First-principles data

Ruddlesden-Popper Ba₂ZrS₄, (001) in-plane biaxial strain of -1% by DFT-LDA -> E_strain 2.662 meV atom⁻¹, mean biaxial stress (tension positive) -1.657 GPa
In2GaAs3 (P3m1), +4.5% biaxial strain in the (0001) plane, other dimensions held by r2SCAN+D4 -> E_strain 44.16 meV atom⁻¹, mean biaxial stress (tension positive) 5.418 GPa
monoclinic HfO₂ (P2₁/c), [010] axis strained uniaxially by -3% by GGA-PBE -> E_strain 8.626 meV atom⁻¹, stress along the uniaxial loading direction (positive for tension) -7.630 GPa
HfTi₂Ni₃Sn₃ (Imm2), +1.6% [001] uniaxial strain, lateral dimensions fixed by SevenNet-0+D3(BJ) (machine-learned potential) -> E_strain 3.010 meV atom⁻¹, stress along the uniaxial loading direction (positive for tension) 3.345 GPa
SiGeC14 (Imm2), -0.75% biaxial strain in the (100) plane by CHGNet 0.3.0 (machine-learned potential) -> E_strain 1.802 meV atom⁻¹, mean biaxial stress (tension positive) -5.659 GPa
TiNbGeSi3 (C2), +1% uniaxial strain along [100], other dimensions held by GGA-PBE (remark: doubtful: it includes the strain energy of another functional's geometry) -> E_strain -2.962 meV atom⁻¹
ordered Sn₀.₁₂₅Ge₀.₁₂₅Si₀.₇₅ (Cm), +1.6% biaxial strain in (010), no Poisson relaxation by GGA-PBE -> E_strain 6.449 meV atom⁻¹, mean biaxial stress (tension positive) 2.822 GPa
TaZrSi₂ (R3̄m), (0001) in-plane biaxial strain of +1% by WC (remark: doubtful: it includes the strain energy of another functional's geometry) -> E_strain 0.971 meV atom⁻¹
Ba2ZrTiO6 (P4/mmm), +2.4% uniaxial strain along [110], other dimensions held by rigid-ion Morse (force field) -> E_strain 7.100 meV atom⁻¹, stress along the uniaxial loading direction (positive for tension) 6.667 GPa
TiWCo6 (P4/mmm), +2.25% biaxial strain in the (001) plane by EAM (force field) -> E_strain 0.194 meV atom⁻¹, mean biaxial stress (tension positive) -0.198 GPa
Ba3ZrTi2O9 (Pmm2), +2% uniaxial strain along [001] by rigid-ion Morse (force field) (remark: doubtful) -> E_strain 3.533 meV atom⁻¹, stress along the uniaxial loading direction (positive for tension) 4.051 GPa
LaYO3 (P-3m1), +0.5% biaxial strain in the (10-10) plane by MACE-MPA-0 (machine-learned potential) -> E_strain 0.140 meV atom⁻¹, mean biaxial stress (tension positive) 0.309 GPa
CoNi₃Si₄ (Pmc2₁), +2.4% biaxial strain in (001), no Poisson relaxation by GGA-PBE (remark: doubtful) -> E_strain 14.37 meV atom⁻¹
SnSi₂O₆ (C2), [100] axis strained uniaxially by +2% by rigid-ion Morse (force field) -> E_strain 0.878 meV atom⁻¹, stress along the uniaxial loading direction (positive for tension) 1.032 GPa
B2 AgZn, -2.25% biaxial strain in (001), no Poisson relaxation by PET-OMat-S (machine-learned potential) -> E_strain 9.542 meV atom⁻¹, mean biaxial stress (tension positive) -4.485 GPa
CuCo3 (P-6m2), +2.25% shear strain between [1-100] and [0001] by MEAM (force field) -> E_strain 1.194 meV atom⁻¹, shear stress 1.503 GPa
B2 CuZr, (111) in-plane biaxial strain of +1.5% by EAM (force field) -> E_strain 5.507 meV atom⁻¹, mean biaxial stress (tension positive) 3.399 GPa
ordered SrHf₀.₅Ti₀.₅O₃ (I4/m), (001) in-plane biaxial strain of +0.75% by MACE-MPA-0+D3(BJ) (machine-learned potential) -> E_strain 1.381 meV atom⁻¹, mean biaxial stress (tension positive) 2.244 GPa
tetragonal ZrOS (P4/nmm), (001) in-plane biaxial strain of +2% by DFT-LDA -> E_strain 11.30 meV atom⁻¹, mean biaxial stress (tension positive) 6.622 GPa
In5AlN6 (P3m1), +1.5% biaxial strain in the (0001) plane by PET-MAD-S 1.6 (machine-learned potential) -> E_strain 5.394 meV atom⁻¹, mean biaxial stress (tension positive) 3.848 GPa
anatase TiO₂, (001) in-plane biaxial strain of -2.4% by GFN1-xTB (tight binding) -> E_strain 8.079 meV atom⁻¹, mean biaxial stress (tension positive) -5.280 GPa
FePI (Pmn2₁), [010] axis strained uniaxially by -2% by r²SCAN -> E_strain 2.117 meV atom⁻¹, stress along the uniaxial loading direction (positive for tension) -1.846 GPa
cubic BAs, sheared by +3.38% between the [001] and [110] axes by GFN1-xTB (tight binding) -> E_strain 7.168 meV atom⁻¹, shear stress 5.200 GPa
B20 MnSi, (001) in-plane biaxial strain of +1% by PET-OMat-S (machine-learned potential) -> E_strain 2.522 meV atom⁻¹, mean biaxial stress (tension positive) 3.425 GPa